With r²SCAN+rVV10, we obtain for an O vacancy near the a-Al2O3/monolayer-WSe2 interface (4.9 Å from interface 2 in a-Al2O3, coordinated by 3 Al) (remark: one site in one model; not converged with the cell's size; a lower structure may be missing; the same calculation in HSE06 missed its lab check) a transition level above valence band of monolayer WSe2 (+2/0) of 1.02 eV.